Simulation summary

- monoclinic HfO2 (space group P21/c), nitrogen at an interstitial site, charge +2, spin 1/2, about C1 symmetry, nucleus: Hf with 7 O at 2.02 to 2.24 Å and 1 N at 2.59 Å, 2.59 Å from the atom with the most spin: PBEsol on HSE06 geometries (remark: the isotropic part lacks core polarization) ¹⁷⁷Hf isotropic hyperfine parameter a_iso 15.7 MHz, ¹⁷⁷Hf anisotropic hyperfine parameter b (A∥ = a + 2b) 1.00 MHz